Task: estimate the HISS result for O at an interstitial site near the interface between (001)-oriented bixbyite In2O3 and an amorphous Al2O3 overlayer (2.7 Å into the amorphous Al2O3 from interface 2, bonded to 1 Al + 1 In + 1 O at charge +2, bonded to 3 Al at charge -2) (remark: one site in one model; a metastable level in HSE06; its depth differs with its charge; the same calculation in HSE06 missed its lab check).
Answer: +1/0 transition level above the VBM of bixbyite In2O3 1.50 eV